DFT results

solid In2(dmae)2(Me)4 (molecular crystal, space group Pccn, 4 formula units per primitive cell) was studied in rev-vdW-DF2, where its mean In-O bond length equals 2.228 Å, its mean In-C bond length equals 2.179 Å, its mean In-N bond length equals 2.570 Å, its shortest intermolecular C-H contact equals 2.78 Å, its shortest intermolecular H-H contact equals 2.25 Å and its shortest intermolecular C-C contact equals 3.73 Å.
3:1:2 amorphous In-Ga-Zn oxide (In:Ga:Zn atomic ratio) was studied in r²SCAN (remark: a learned potential made the glass), where its mean In-O bond length equals 2.181 Å, its mean Ga-O bond length equals 1.888 Å, its mean Zn-O bond length equals 2.011 Å, its mean coordination number of In equals 5.48, its mean coordination number of Ga equals 4.30 and its mean coordination number of Zn equals 4.22.